DFT results

## Tb-doped tetragonal (P42/nmc) Hf$_{0.5}$Zr$_{0.5}$O$_{2}$ with Tb on 18.8% of cation sites and compensating vacancies on 4.69% of O sites, stress-free, one quasi-random Hf13Zr13Tb6O61 cell
r2SCAN+rVV10 results
remark: the tetragonal cell is distorted, and is tetragonal only on average; nearer to cubic than to tetragonal
effective CN of Tb: 7.3
mean bond length of terbium atoms: 2.343 Å
effective CN of Hf: 6.8
mean bond length of hafnium atoms: 2.136 Å
effective CN of Zr: 6.8
mean bond length of zirconium atoms: 2.157 Å